Calculated properties

## tungsten carbide (P-6m2, no. 187), rhenium diffusing by the vacancy mechanism, substituting for W, as a complex with a vacant W site
RPBE on r2SCAN geometries results
remark: the same calculation in r2SCAN missed its lab check
Q at fixed vacancy concentration: 3.89 eV

## niobium disilicide (P6222, no. 180), silver diffusing by the vacancy mechanism, substituting for Si, as a complex with a vacant Si site
PBEsol on r2SCAN geometries results
remark: the same calculation in r2SCAN missed its lab check
Q at fixed vacancy concentration: 0.74 eV

## TiAlN2 (I41/amd, no. 141), antimony diffusing by the vacancy mechanism, ordered compound, not a random alloy, X_N–V_N pair (X = migrating atom)
RPBE on r2SCAN geometries results
remark: the same calculation in r2SCAN missed its lab check
Q at fixed vacancy concentration: 2.24 eV

## purple plague (Fm-3m, no. 225), nickel diffusing by the vacancy mechanism, substituting for Al, as a complex with a vacant Al site
r²SCAN results
remark: this method missed its lab check; an upper bound
Q at fixed vacancy concentration: 0.75 eV

## RuAl (Pm-3m), Be migration by the vacancy mechanism, on Al's site, paired with a vacancy of Al
RPBE on r2SCAN geometries results
remark: the same calculation in r2SCAN missed its lab check; an upper bound; the vacancy wasn't relaxed in its final electronic state
Q at fixed vacancy concentration: 2.75 eV

## hafnium nitride (Fm-3m, no. 225), antimony diffusing by the vacancy mechanism, substituting for N, as a complex with a vacant N site
optB86b-vdW on r2SCAN geometries results
remark: the same calculation in r2SCAN missed its lab check
Q at fixed vacancy concentration: 2.88 eV

## niobium carbide (Fm-3m, no. 225), indium diffusing by the vacancy mechanism, substituting for Nb, as a complex with a vacant Nb site
r²SCAN results
remark: this method missed its lab check; an upper bound
Q at fixed vacancy concentration: 4.06 eV

## ScAl (Pm-3m, no. 221), bismuth diffusing by the vacancy mechanism, substituting for Al, as a complex with a vacant Al site
PBEsol on r2SCAN geometries results
remark: the same calculation in r2SCAN missed its lab check; the whole cell distorts, so it may depend on the cell's size; an upper bound
Q at fixed vacancy concentration: 2.19 eV